Computed values

When alpha-tantalum oxyphosphate is calculated with r2SCAN, of the electrons alone, at long wavelengths, the refractive index is 1.928 and the birefringence Δn is 0.053.
When Cd(HCO2)2 (space group Imm2) is calculated with r2SCAN, of the electrons alone, at long wavelengths, the refractive index is 1.597 and the birefringence Δn is 0.252.
In the lab, Zr0.5Ti0.5O2 (Pbcn) shows a refractive index of 2.2 (film, at 500 nm). When ordered Zr0.5Ti0.5O2 (space group P21212, orthorhombic) is calculated with r2SCAN, of the electrons alone, at long wavelengths, the refractive index is 2.379 and the birefringence Δn is 0.142.
When La3CuGeS7 (space group P63) is calculated with r2SCAN, of the electrons alone, at long wavelengths, the refractive index is 2.591 and the birefringence Δn is 0.049.
We ran r2SCAN, of the electrons alone, at long wavelengths on LaSBr (lanthanum sulfide bromide) (space group P21/c, monoclinic) and found that its refractive index is 2.196 and its birefringence Δn is 0.142.
We ran r2SCAN, of the electrons alone, at long wavelengths on AlLiNa2F6 (space group R-3, rhombohedral) and found that its refractive index is 1.378 and its birefringence Δn is 0.001.
We ran r2SCAN, of the electrons alone, at long wavelengths on LiBH4 (space group P212121) and found that its refractive index is 1.570 and its birefringence Δn is 0.008.
We ran r2SCAN, of the electrons alone, at long wavelengths on AlCs2H5 (space group P4/mmm, tetragonal) and found that its refractive index is 1.738 and its birefringence Δn is 0.113.
When MgCa2PN (space group Ima2, orthorhombic) is calculated with r2SCAN, of the electrons alone, at long wavelengths, the refractive index is 2.659 and the birefringence Δn is 0.044.
We ran PBEsol, of the electrons alone, at long wavelengths on K7Na3Cl10 (space group Cmmm) and found that its refractive index is 1.559 and its birefringence Δn is 0.002.
We ran r2SCAN, of the electrons alone, at long wavelengths on beta-Zr2N2S and found that its refractive index is 2.930 and its birefringence Δn is 0.013.
When Rb2SrTa2O7 (space group I4/mmm) is calculated with r2SCAN, of the electrons alone, at long wavelengths, the refractive index is 1.969 and the birefringence Δn is 0.106.
We ran r2SCAN, of the electrons alone, at long wavelengths on HoCuSnCl6 (space group P3) and found that its refractive index is 1.936 and its birefringence Δn is 0.058.
When BiCsO2 (space group C2/c, monoclinic) is calculated with r2SCAN, of the electrons alone, at long wavelengths, the refractive index is 1.901 and the birefringence Δn is 0.286.
We ran r2SCAN, of the electrons alone, at long wavelengths on Pb(HCO2)2 (lead formate) (space group Imm2, orthorhombic) and found that its refractive index is 1.798 and its birefringence Δn is 0.323.
We ran r2SCAN, of the electrons alone, at long wavelengths on LiCdSb (space group F-43m) and found that its refractive index is 3.540 and its birefringence Δn is 0.000.
When K2CaZrO4 (space group C2/m) is calculated with r2SCAN, of the electrons alone, at long wavelengths, the refractive index is 1.847 and the birefringence Δn is 0.149.
When CaGeTe2 (space group R-3m) is calculated with r2SCAN, of the electrons alone, at long wavelengths, the refractive index is 3.450 and the birefringence Δn is 0.471.
When NiZnLa2O6 (space group R-3, rhombohedral) is calculated with r2SCAN, of the electrons alone, at long wavelengths, the refractive index is 2.849 and the birefringence Δn is 0.030.
When Bi2TlNaSe4 (space group R-3m, rhombohedral) is calculated with r2SCAN, of the electrons alone, the refractive index is 3.416 and the birefringence Δn is 0.685.
When Na2HfF6 (sodium hexafluorohafnate) (space group P321, trigonal) is calculated with r2SCAN, of the electrons alone, at long wavelengths, the refractive index is 1.392 and the birefringence Δn is 0.013.
We ran r2SCAN, of the electrons alone, at long wavelengths on CuLuS2 (space group R3m, rhombohedral) and found that its refractive index is 2.729 and its birefringence Δn is 0.026.
When pyrochlore lutetium pyrogermanate (space group Fd-3m, cubic) is calculated with r2SCAN, of the electrons alone, at long wavelengths, the refractive index is 2.025 and the birefringence Δn is 0.000.
We ran r2SCAN, of the electrons alone, at long wavelengths on NbTiInO6 (space group P42, tetragonal) and found that its refractive index is 2.331 and its birefringence Δn is 0.122.
We ran r2SCAN, of the electrons alone, at long wavelengths on ZnSrGeO4 (space group I-4, tetragonal) and found that its refractive index is 1.787 and its birefringence Δn is 0.025.
When HfRb2O3 (space group Cmcm, orthorhombic) is calculated with r2SCAN, of the electrons alone, at long wavelengths, the refractive index is 1.724 and the birefringence Δn is 0.079.
We ran r2SCAN, of the electrons alone, at long wavelengths on Ce3GeO8 (space group I-42m, tetragonal) and found that its refractive index is 2.533 and its birefringence Δn is 0.022.
When defect chalcopyrite zinc indium telluride is calculated with PBEsol, of the electrons alone, the refractive index is 3.289 and the birefringence Δn is 0.074.
We ran r2SCAN, of the electrons alone, at long wavelengths on SrNb2O6 (space group Pmc21) and found that its refractive index is 2.264 and its birefringence Δn is 0.086.
We ran r2SCAN, of the electrons alone on Be2SiS4 (space group I-42m, tetragonal) and found that its refractive index is 2.272 and its birefringence Δn is 0.049.
When Sn2BaTe2S (space group Imm2, orthorhombic) is calculated with r2SCAN, of the electrons alone, at long wavelengths, the refractive index is 4.175 and the birefringence Δn is 0.947.
We ran r2SCAN, of the electrons alone, at long wavelengths on ZnLa2O4 (space group Cmce, orthorhombic) and found that its refractive index is 2.169 and its birefringence Δn is 0.128.